First-principles data

Crystal & Space group & Theory & Result \\
\hline
Yb$_3$Sn$_5$ & Cmcm & r²SCAN & NN Sn–Sn separation 3.04 Å; nearest-neighbour Yb–Sn distance 3.07 Å \\
FeAsO$_4$ & I-4 & r2SCAN+U & nearest-neighbour As–O distance 1.68 Å; nearest-neighbour Fe–O distance 1.87 Å \\
Y$_2$AgSe & R-3m & r2SCAN+rVV10 & nearest-neighbour Y–Se distance 2.89 Å; nearest-neighbour Y–Ag distance 2.97 Å \\
ScAgAuZn & F-43m & r²SCAN & nearest-neighbour Ag–Zn distance 2.82 Å; nearest-neighbour Sc–Ag distance 2.82 Å; nearest-neighbour Sc–Au distance 2.82 Å \\
LaNi$_2$In$_5$ & Immm & r²SCAN & nearest-neighbour Ni–In distance 2.51 Å; nearest-neighbour La–Ni distance 3.46 Å \\
Ag2Au & Cm & r²SCAN & nearest-neighbour Ag–Au distance 2.88 Å; NN Ag–Ag separation 2.89 Å; NN Au–Au separation 2.89 Å \\
RbNbV$_2$O$_8$ & Pnma & r²SCAN & nearest-neighbour V–O distance 1.61 Å; nearest-neighbour Nb–O distance 1.97 Å; nearest-neighbour Rb–O distance 2.91 Å \\
MnNiPtAl & F-43m & r²SCAN & nearest-neighbour Mn–Ni distance 2.59 Å; nearest-neighbour Mn–Pt distance 2.59 Å; nearest-neighbour Ni–Al distance 2.59 Å \\